DFT results

formula	space group	measured	method	result
monoclinic Ag2Ga2Te3Se	C2	-	r2SCAN+rVV10	elastic stiffness constant C44 22.5 GPa; elastic stiffness constant C55 14.7 GPa; elastic stiffness constant C66 24.8 GPa; elastic stiffness constant C15 -7.5 GPa; elastic stiffness constant C25 1.2 GPa; elastic stiffness constant C35 4.8 GPa
double perovskite Ca2InNbO6	-	-	HSE06	calculated E_gap 5.08 eV
Ca5Si2P	I4/mcm	-	r2SCAN	Bader volume averaged over Ca sites 16.0 Å³; Bader volume averaged over Si sites 37.0 Å³; Bader volume averaged over P sites 45.0 Å³
orthorhombic CaAuZn5	Pnma	-	r2SCAN	Bader volume averaged over Ca sites 13.3 Å³; Bader volume averaged over Au sites 24.9 Å³; Bader volume averaged over Zn sites 15.3 Å³
orthorhombic Ca2GeS4	Ama2	Ca2GeS4 (orthorhombic, Pnma): density 2.66 g/cm³ (calculated from X-ray cell)	r2SCAN	energy above hull (E_hull) 40 meV per atom; crystal binding energy relative to isolated atoms 4.41 eV atom⁻¹; density ρ 2.87 g/cm³
tetragonal Mg2Pd5Bi	I4/mmm	-	r2SCAN	enthalpy of formation -0.47 eV atom⁻¹
Bi3SbS6	Cmc21	-	r2SCAN+rVV10	density ρ 5.96 g/cm³
ScAgZn4	P6/mmm	-	r2SCAN	atomic volume 16.1 Å³/atom
rhombohedral K2MgMnCl6	R-3m	-	r2SCAN+U+rVV10	electric field gradient Vzz at Mg -0.073 ×10²¹ V/m²; magnesium electric field gradient (EFG) asymmetry parameter 0.03; Mg quadrupolar coupling constant CQ (absolute value) 0.350 MHz; frequency of the uppermost Mg NQR line 0.105 MHz
rhombohedral CaPd4AuSn2	R-3m	-	r2SCAN	bandwidth of hyperbolic dispersion 0.00 eV; mean interband ε″ (800–2500 nm) 25
CsRb2AsBr6	P21/c	-	r2SCAN+rVV10	atomic volume 37.5 Å³/atom
monoclinic Cu11Ga9	C2/m	-	r2SCAN	minimum Cu–Ga interatomic distance 2.41 angstrom; shortest Cu–Cu distance 2.42 angstrom
monoclinic CoU2F10·8H2O	P21/c	-	r2SCAN+U+rVV10	avg. Bader charge (Co) 1.49 e; avg. Bader charge (U) 2.91 e; avg. Bader charge (O) -1.25 e; avg. Bader charge (H) 0.64 e; avg. Bader charge (F) -0.76 e
tetragonal MnPd6Cu	P4/mmm	-	r2SCAN	ρλ figure of merit along the worst transport axis 11.6 ×10⁻¹⁶ Ω m²
tetragonal Eu2AgTe4	P-4m2	-	r2SCAN+rVV10	tellurium 5s band centre (filled states only, Fermi level at zero) -11.27 eV; n(Te 5p) per atom summed over filled states 4.4; tellurium 5p band centre (filled states only, Fermi level at zero) -2.84 eV
monoclinic Co3RuSb8	P2/m	-	r2SCAN	atomic volume 20.4 Å³/atom
tetragonal Hf2IrB2	P4/mbm	-	r2SCAN	Bader volume averaged over Hf sites 11.7 Å³; Bader volume averaged over Ir sites 19.5 Å³; Bader volume averaged over B sites 10.6 Å³
hexagonal Sr4Al5	P63/mmc	-	r2SCAN	elastic shear modulus 25.7 GPa; modulus of elasticity 62.5 GPa; Poisson's ratio σ 0.22; density ρ 3.12 g/cm³; incompressibility K 36.8 GPa; universal anisotropic index 0.10
triclinic RhTiF6	P-1	-	r2SCAN+U	elastic stiffness constant C11 55.6 GPa; elastic stiffness constant C12 -5.3 GPa; elastic stiffness constant C13 22.9 GPa; elastic stiffness constant C22 44.8 GPa; elastic stiffness constant C23 22.8 GPa; elastic stiffness constant C33 68.5 GPa
tetragonal Cu3BS4	I-42m	-	r2SCAN	elastic shear modulus 39.2 GPa; modulus of elasticity 104 GPa; Poisson's ratio σ 0.33; density ρ 4.37 g/cm³; incompressibility K 103 GPa; universal anisotropic index 0.68
monoclinic Tl3LaPr2Te6	C2/m	-	r2SCAN+rVV10 shifted to the HSE06 gap	n(0) 2.95; ε_inf 8.68; refractive index at 589 nm 3.43; long-wavelength birefringence 0.004; birefringence Δn at 589 nm 0.012; direct absorption edge (α = 1 μm⁻¹) 2.28 eV
C13H16S5	P21	-	r2SCAN+rVV10	minimum C–H interatomic distance 1.09 angstrom; shortest C–C distance 1.36 angstrom; minimum C–S interatomic distance 1.66 angstrom
Ti2Co2Pt2ZnAl	P-4m2	-	r2SCAN	optical dielectric constant (real part, 633 nm) 17; imaginary permittivity ε″ at 633 nm 22
orthorhombic ZrIrGe2	Immm	-	r2SCAN	ρλ figure of merit along the worst transport axis 32.8 ×10⁻¹⁶ Ω m²